First-principles data

- tetragonal (P42/nmc) HfO2 with Sc on 12.5% of the cation sites and compensating vacancies on 3.12% of the O sites, clamped to the polar phase's (001) plane at 0% biaxial strain, in its own lowest orientation, one quasi-random Hf28Sc4O62 cell: LDA (remark: not checked against measurements; the tetragonal cell is distorted, and is tetragonal only on average) shortest cell edge in the pseudocubic setting 4.986 Å, intermediate pseudocubic lattice parameter 5.010 Å, longest pseudocubic axis 5.154 Å
- antipolar o-ZrO$_{2}$ (Pbca) with 6.25% of cation sites occupied by Y and 6.25% by Nb, clamped to the polar phase's (001) plane at +2% biaxial strain, in its own lowest orientation, one quasi-random Zr28Y2Nb2O64 cell: PBEsol (remark: not checked against measurements) shortest cell edge in the pseudocubic setting 4.946 Å, intermediate pseudocubic lattice parameter 5.160 Å, longest pseudocubic axis 5.367 Å